{"compound": "HfAl3 on GaAs(001)", "method": "r²SCAN with HSE06 band edges", "remark": "this method failed its lab check", "electron barrier height [eV]": 0.18, "hole barrier height [eV]": 1.05}
{"compound": "Ca₀.₆Hf₀.₄O₁.₄/4H-SiC gate stack", "method": "r²SCAN with hybrid band edges", "remark": "a learned potential made the glass; this method failed a lab check: barrier for electrons", "conduction-band offset ΔEc (insulator minus the semiconductor) [eV]": 0.109}
{"compound": "LaGeI homobilayer", "method": "r²SCAN+rVV10", "separation energy per unit area [J/m²]": 0.219, "interlayer shear stiffness [GPa/nm]": 9.2, "interlayer distance between facing atomic planes [Å]": 3.373}
{"compound": "SiC (110) [F-43m] on a SrN₂O₆ (110) substrate", "method": "r²SCAN+rVV10", "work of separation per unit area [J/m²]": 1.17, "d_min (film–substrate) [Å]": 1.49, "dipole potential step across the interface [eV]": 1.53}
{"compound": "Ir₂P (100) on an AlSb (100) substrate", "method": "r²SCAN+rVV10", "d_min (film–substrate) [Å]": 2.40, "dipole potential step across the interface [eV]": 0.59}
{"compound": "AlTi₄N₃ (0001)/YF₃ (010) contact", "method": "r²SCAN+rVV10 with HSE06 band edges", "remark": "this method failed a lab check: a barrier's change between two metals on one substrate", "electron barrier height [eV]": 3.02, "hole barrier height [eV]": 7.30}
{"compound": "LaOBr (001)/Si (100) heterostructure", "method": "r²SCAN+rVV10 with HSE06 band edges", "VBO (film − the substrate) [eV]": -2.99, "CBO (film − the substrate) [eV]": 0.92}
{"compound": "crystalline Ru3Mo on amorphous Al2O3", "method": "r²SCAN with HSE06 band edges", "remark": "a learned potential made the glass; doubtful", "hole barrier height [eV]": 3.977}
{"compound": "Y₂Si₂O₇ (110) on an AlAs (110) substrate", "method": "r²SCAN+rVV10", "work of separation per unit area [J/m²]": 0.97, "d_min (film–substrate) [Å]": 1.75, "dipole potential step across the interface [eV]": -1.43}
{"compound": "BaTe₂ (101) on a LaYO₃ (110) substrate", "method": "r²SCAN+rVV10", "work of separation per unit area [J/m²]": 0.93, "d_min (film–substrate) [Å]": 2.51, "dipole potential step across the interface [eV]": 1.40}
{"compound": "SnSb2Te4 on PtSTe", "method": "r²SCAN+rVV10 with HSE06 band edges", "remark": "this method failed a lab check: barrier for holes", "VBO (bottom layer − the top layer) [eV]": -0.034}
{"compound": "Dy₀.₇Mg₀.₃O₁.₃₅/GaN gate stack", "method": "r²SCAN with hybrid band edges", "remark": "a learned potential made the glass; this method failed a lab check: barrier for electrons; 4f levels left out", "conduction-band offset ΔEc (insulator minus the semiconductor) [eV]": 1.372}
{"compound": "Ta₂B (101)/K₂SO₄ (001) contact", "method": "r²SCAN+rVV10 with HSE06 band edges", "remark": "this method failed a lab check: a barrier's change between two metals on one substrate", "electron barrier height [eV]": 1.87, "hole barrier height [eV]": 5.71}
{"compound": "Co in Rh at 500 K", "method": "r2SCAN", "grain boundary segregation free energy [eV]": -0.220, "segregation energy at the most favourable site [eV]": -0.315, "volume change per dissolved impurity atom [Å^3]": -1.921}
{"compound": "La (001) on BaF₂ (111) (fluorite type)", "method": "r²SCAN+rVV10", "remark": "this method failed a lab check: a work of adhesion's change between two substrates", "interface separation energy [J/m²]": 0.67, "min(W_sep, 2γ_metal) [J/m²]": 0.67, "contact angle (CA) [°]": 101}
{"compound": "Zr₂Si (001)/NdOBr (001) contact", "method": "r²SCAN+rVV10 with HSE06 band edges", "remark": "this method failed a lab check: a barrier's change between two metals on one substrate; 4f levels left out", "electron barrier height [eV]": 1.07, "hole barrier height [eV]": 4.43}
{"compound": "Pm-3m ThTe(110) on P-4m2 AlInP2(112) [zincblende (110)]", "method": "r²SCAN+rVV10", "d_min (film–substrate) [Å]": 2.79, "dipole potential step across the interface [eV]": -1.18}
{"compound": "In0.125Al0.875As0.5P0.5/GaAs on GaAs(001)", "method": "HSE06 + spin-orbit coupling", "CBO (second layer − the first layer) [eV]": 0.033, "VBO (first layer − the second layer) [eV]": -0.681, "theoretical Eg(first layer) [eV]": 1.953, "theoretical Eg(second layer) [eV]": 1.304}
{"compound": "PtTe₂/MoₓW₁₋ₓSe₂ (x = 0.5) heterobilayer", "method": "r²SCAN+rVV10 with HSE06 band edges", "CBO (top layer − the bottom layer) [eV]": -0.224}
{"compound": "GaS on GaTe", "method": "r²SCAN+rVV10 with HSE06 band edges", "CBO (top layer − the bottom layer) [eV]": -0.018}
{"compound": "Al₂O₃ with a crystalline Hf₃TaC₄ metal gate", "method": "r2SCAN", "remark": "a learned potential made the glass; this method failed its lab check", "EWF [eV]": 4.081}
{"compound": "Imm2 Cu2GeTe3(101) on R3m InSe(0001)", "method": "r²SCAN+rVV10 with HSE06 band edges", "remark": "this method failed a lab check: a barrier's change between two metals on one substrate", "electron barrier height [eV]": -0.29, "hole barrier height [eV]": 1.41}
{"compound": "Ru₅Si₃ (010)/CaF₂ (110) contact", "method": "r²SCAN+rVV10 with HSE06 band edges", "remark": "this method failed a lab check: a barrier's change between two metals on one substrate", "electron barrier height [eV]": 3.50, "hole barrier height [eV]": 5.99}
{"compound": "V₂O₅ (001) on a Sr₃SiO₅ (101) substrate", "method": "r²SCAN+rVV10", "work of separation per unit area [J/m²]": 0.69, "d_min (film–substrate) [Å]": 2.36, "dipole potential step across the interface [eV]": 2.11}